Simulation summary

* triclinic C4H24Cl2N8NiO8Se4 (P-1): rVV10 net spin moment 0.04 μB per atom
* Cu2CdSiS2Se2 (Fmm2): r2SCAN (remark: without LO-TO splitting) highest optical phonon frequency at Γ 464 cm-1
* KLaI4 (P4/mmm): BEEF-vdW V/N 45.2 Å³ per atom
* chalcopyrite CdSnP2, ε_biax = -2% in the (100) plane: PET-OMat-S (machine-learned potential) strain energy 5.217 meV atom⁻¹, average in-plane stress (tensile positive) -1.655 GPa
* hexagonal Mg4IrPtAl2 (P-6m2), at 6 GPa: r2SCAN theoretical bandgap energy 0.00 eV
* orthorhombic Mg2RhIn (Cmcm), +1.2% shear deformation between [001] and [010]: PET-MAD-S 1.6 (machine-learned potential) strain energy 0.203 meV atom⁻¹, shear stress component 0.297 GPa
* tetragonal CsBe4As3 (P4/mmm): HSE06 theoretical bandgap energy 1.14 eV
* triclinic C10H14O4Pt (P-1): r2SCAN+D3(BJ) (remark: doubtful) harmonic mean of the directional hole effective masses 2.341 m0
* rhombohedral Ta2Nb3Ti2 (R-3m): r2SCAN formation energy per atom 0.06 eV atom⁻¹
* 15R-SiC, -0.8% strain applied along the [1-100] axis: PBEsol harmonic mean of the directional hole effective masses 0.730 m0, strain energy 0.983 meV atom⁻¹, uniaxial normal stress (compression negative) -3.751 GPa; vs lab value: unstrained SiC (phase not stated): hole mass 1 m_e
* trigonal CoIrNiSi6 (P3m1): LDA (remark: doubtful: it includes the strain energy of another functional's geometry) formation energy per atom -0.53 eV atom⁻¹
* Ag6Cu (R-3): r2SCAN K0 109 GPa
* V2CrCo9 (P4/mmm): MACE-MPA-0 (machine-learned potential) V/N 11.0 Å³ per atom
* monoclinic C2H6Cd (P21/c), at 6 GPa: r2SCAN+D3(BJ) maximum first-shell H–neighbour separation r_max 1.089 Å, dilatation ΔV/V -22.74 %
* rhombohedral Co3Ni3Pt2 (R3m): PBEsol formation energy per atom 0.10 eV atom⁻¹
* hexagonal CaLaGdCu6 (P6/mmm): HSE06 (remark: doubtful: it includes the strain energy of another functional's geometry) formation energy per atom -0.12 eV atom⁻¹
* triclinic Ir2RhTe8 (P-1): PET-OMAD-S (machine-learned potential) V/N 24.1 Å³ per atom
* trigonal Ga6NP4As (P3m1), at 2.5 GPa: PET-MAD-S 1.6 (machine-learned potential) V/N 18.6 Å³ per atom
* ZrTiGe (P-62m), at 5 GPa: r2SCAN DOS within ~0.2 eV of EF 0.568 states/eV per atom
* orthorhombic Mg3ZnSTeSe2 (Amm2), same cell size and shape as Cd3ZnSTeSe2: PBEsol harmonic mean of the directional hole effective masses 0.428 m0, Voigt–Reuss–Hill shear modulus 17.16 GPa, isotropic Young's modulus in the Voigt–Reuss–Hill (VRH) scheme 44.85 GPa, Poisson's ratio (Hill) 0.306, polycrystalline longitudinal sound velocity 4.204 km s⁻¹
* rhombohedral SrRuCuZn (R3m): PBEsol DOS within ~0.2 eV of EF 0.536 states/eV per atom, Voigt–Reuss–Hill shear modulus 30.25 GPa, isotropic Young's modulus in the Voigt–Reuss–Hill (VRH) scheme 79.15 GPa, elastic tensor component C11 176.6 GPa, elastic tensor component C12 74.49 GPa, elastic tensor component C13 15.03 GPa
* cubic MgPtSn (F-43m): HSE06 V/N 20.8 Å³ per atom
* orthorhombic ordered Ge0.5Si0.5O2 (Cmmm): CHGNet 0.3.0 (machine-learned potential) V/N 8.9 Å³ per atom
* triclinic ScBiSe3 (P-1), same cell size and shape as ScBiS3: r2SCAN CBM effective mass 1.22 m0